compound & space group & case & functional & remark & result & expt. \\
\hline
tetragonal InGa2Se4 & P-42m & - & PBEsol & - & density of electronic states g(E) within roughly 0.2 eV on either side of the Fermi level 0.356 states/eV per atom & - \\
trigonal PdPt2NiGe2 & P3m1 & - & N12 & - & density of electronic states g(E) within roughly 0.2 eV on either side of the Fermi level 0.422 states/eV per atom & - \\
Sc3SiS2 & Immm & +1% biaxial strain in the (001) plane, other dimensions held & r2SCAN+D3(BJ) & - & density of electronic states g(E) within roughly 0.2 eV on either side of the Fermi level 0.292 states/eV per atom; strain energy E_s 2.697 meV atom⁻¹; mean in-plane stress (negative in compression) 2.285 GPa & - \\
cubic Rb2AuNiF6 & Fm-3m & in the Rb2AgNiF6 lattice & TASK & - & density of electronic states g(E) within roughly 0.2 eV on either side of the Fermi level 0.157 states/eV per atom; spin polarization near the Fermi level 99.98 %; largest local spin magnetic moment μ_spin 1.484 μ_B & - \\
tetragonal MgCdTeSe & P4/mmm & - & MS-B86bl & - & density of electronic states g(E) within roughly 0.2 eV on either side of the Fermi level 0.131 states/eV per atom & - \\
Cu3SO4F & P-43m & - & PBEsol & - & density of electronic states g(E) within roughly 0.2 eV on either side of the Fermi level 0.693 states/eV per atom; elastic modulus C11 105.1 GPa; elastic modulus C12 113.3 GPa; elastic modulus C44 -51.00 GPa & - \\
monoclinic Co2NiCu2Al5 & Cm & in the Ru2NiCu2Al5 lattice & MS-B86bl & - & density of electronic states g(E) within roughly 0.2 eV on either side of the Fermi level 0.489 states/eV per atom & - \\
Mg3AuIn2 & P4/mmm & - & PBEsol & - & density of electronic states g(E) within roughly 0.2 eV on either side of the Fermi level 0.359 states/eV per atom & - \\
rhombohedral Ti2InN & R-3m & - & PBEsol+SOC & - & density of electronic states g(E) within roughly 0.2 eV on either side of the Fermi level 0.612 states/eV per atom & - \\
monoclinic Ni4Pd3In3 & P2/m & in the Ni4Cu3In3 lattice & PBEsol & - & density of electronic states g(E) within roughly 0.2 eV on either side of the Fermi level 0.649 states/eV per atom & - \\
WAu7 & Fm-3m & - & LDA & - & density of electronic states g(E) within roughly 0.2 eV on either side of the Fermi level 1.202 states/eV per atom & - \\
NaSnBi & P63mc & - & MS2 & - & density of electronic states g(E) within roughly 0.2 eV on either side of the Fermi level 0.122 states/eV per atom & - \\
tetragonal Y2OsPt3Si4 & P-4m2 & (001) plane strained biaxially by -1.2% & vdW-DF & - & density of electronic states g(E) within roughly 0.2 eV on either side of the Fermi level 0.330 states/eV per atom & - \\
Pt5Pd2Zn & I4/mmm & - & SOGGA11 & - & density of electronic states g(E) within roughly 0.2 eV on either side of the Fermi level 1.001 states/eV per atom & - \\
tetragonal Ta5Nb2 & I4/mmm & (001) plane strained biaxially by -3% & PBEsol & doubtful: the k-mesh, or the interpolation on it, may be too coarse & density of electronic states g(E) within roughly 0.2 eV on either side of the Fermi level 1.337 states/eV per atom & - \\
monoclinic NiAg2CuSn4 & C2/m & - & AM05 & - & density of electronic states g(E) within roughly 0.2 eV on either side of the Fermi level 0.358 states/eV per atom & - \\
rock-salt NpS & - & (001) plane strained biaxially by +0.8% & PBEsol & - & density of electronic states g(E) within roughly 0.2 eV on either side of the Fermi level 3.017 states/eV per atom; mean Fermi velocity ⟨v_F⟩ 1.141 10⁵ m/s; spin polarization near the Fermi level 78.69 %; largest local spin magnetic moment μ_spin 3.589 μ_B; mean in-plane stress (negative in compression) 2.434 GPa & unstrained NpS (NaCl type, Fm-3m): ordered moment = 0.9 μB (for Np) \\
orthorhombic Ca2Ir2Al & Immm & uniaxial [001] strain of +1.5% & SCAN+rVV10 & - & density of electronic states g(E) within roughly 0.2 eV on either side of the Fermi level 0.464 states/eV per atom & - \\
orthorhombic Ba3GeAlSn2 & Imm2 & uniaxial [100] strain of -4.5% & WC & - & density of electronic states g(E) within roughly 0.2 eV on either side of the Fermi level 0.548 states/eV per atom & - \\
ZrNi4Au4 & I4/mmm & - & LDA & - & density of electronic states g(E) within roughly 0.2 eV on either side of the Fermi level 0.538 states/eV per atom & - \\
monoclinic Ti2PtSe6 & C2/m & - & r2SCAN-L & - & density of electronic states g(E) within roughly 0.2 eV on either side of the Fermi level 0.119 states/eV per atom & - \\
tetragonal La3SnO2 & I4/mmm & - & r2SCAN & - & density of electronic states g(E) within roughly 0.2 eV on either side of the Fermi level 0.359 states/eV per atom & - \\
orthorhombic CoPt5 & Cmmm & - & PBEsol & - & density of electronic states g(E) within roughly 0.2 eV on either side of the Fermi level 1.324 states/eV per atom; spin polarization near the Fermi level -31.13 %; largest local spin magnetic moment μ_spin 2.027 μ_B; magnetocrystalline anisotropy energy E_MCA (positive favors an easy axis) 0.333 meV atom⁻¹; volumetric magnetocrystalline anisotropy K_mc (positive for easy axis, negative for easy plane) 3.709 MJ/m³; μ_orb of the most magnetic element 0.008 μ_B & - \\
tetragonal NbO2 & I4_1/amd & - & LDA & - & density of electronic states g(E) within roughly 0.2 eV on either side of the Fermi level 0.248 states/eV per atom; energy per atom referenced to the I41/a structure 25.37 meV atom⁻¹ & - \\
cubic ZnNbF6 & Fm-3m & (001) plane strained biaxially by -1.5% & optB86b-vdW & doubtful: the average over energy may be far from the value at the Fermi level itself, and can even change the other way & density of electronic states g(E) within roughly 0.2 eV on either side of the Fermi level 1.841 states/eV per atom & - \\
MoCoSi & F-43m & - & HSE06 & - & density of electronic states g(E) within roughly 0.2 eV on either side of the Fermi level 0.567 states/eV per atom; spin polarization near the Fermi level 93.01 %; G_Hill 94.56 GPa; isotropic Young's modulus in the Voigt–Reuss–Hill (VRH) scheme 249.3 GPa; largest local spin magnetic moment μ_spin 0.764 μ_B; energy per atom referenced to the Pnma structure 293.9 meV atom⁻¹ & - \\
tetragonal CoMn3 & P4/nmm & - & HISS & doubtful: the cells may be in different spin or electronic states, so their differences needn't come from the stated change & density of electronic states g(E) within roughly 0.2 eV on either side of the Fermi level 0.297 states/eV per atom; spin polarization near the Fermi level -40.15 % & - \\
orthorhombic CaLaNi2Si4 & Amm2 & - & HSE06 & - & density of electronic states g(E) within roughly 0.2 eV on either side of the Fermi level 0.312 states/eV per atom & - \\
hexagonal La2PdNiSb2 & P-6m2 & - & r2SCAN & - & density of electronic states g(E) within roughly 0.2 eV on either side of the Fermi level 0.416 states/eV per atom & - \\
cubic MgIrNiIn & F-43m & - & r2SCAN-L & - & density of electronic states g(E) within roughly 0.2 eV on either side of the Fermi level 0.490 states/eV per atom; mean Fermi velocity ⟨v_F⟩ 4.940 10⁵ m/s & - \\
trigonal Y2Hf3N4 & P-3m1 & - & r2SCAN+SOC & - & density of electronic states g(E) within roughly 0.2 eV on either side of the Fermi level 0.263 states/eV per atom & - \\
LiMnN & Pmn21 & - & AM05+SOC & - & density of electronic states g(E) within roughly 0.2 eV on either side of the Fermi level 0.334 states/eV per atom; largest local spin magnetic moment μ_spin 0.925 μ_B; magnitude of the largest atomic orbital magnetic moment 0.009 μ_B & - \\